First-principles data

1. a free-standing (0001) film of 4 cation layers cut from hexagonal (P-3m1) La2O3, indexed on a 3.9 × 3.9 × 6.1 Å cell, 2×2 cell, with 1 × (O replaced by 2 Cl) on each face per 53 Å² cell: r2SCAN+rVV10 (remark: not checked against measurements; the film left that phase as it relaxed, and what it became depends on the search) cation layer 1 effective coordination number (layers numbered from the surface, mean of top and bottom) 5.5, cation layer 2 effective coordination number (layers numbered from the surface, mean of top and bottom) 5.9
2. a free-standing (110) film of 4 cation layers cut from rutile (P42/mnm) GeO2, 2×1 cell, with 2 HF taken up on each face per 36 Å² cell: r2SCAN+rVV10 (remark: not checked against measurements) cation layer 1 effective coordination number (layers numbered from the surface, mean of top and bottom) 5.9, cation layer 2 effective coordination number (layers numbered from the surface, mean of top and bottom) 6.0